Calculated properties

According to r2SCAN+rVV10//rev-vdW-DF2, the elementary step CHCHC* + * → CHC* + CH* on Ru(0001) (remark: the same calculation in rev-vdW-DF2 missed its lab check) has a transition-state energy relative to the adsorbed reactant of 0.91 eV.
At the rev-vdW-DF2 level, the reaction chain-C6* → CCCCC* + C* on Mo(321) (chain-C6: a chain of bare carbon atoms) (remark: this method missed its lab check) shows a transition-state energy relative to the adsorbed reactant of 1.11 eV.